DFT results

[DFT-r2SCAN] Cd3BeS2Te2 in Pm, monoclinic: electron effective mass = 0.16 m₀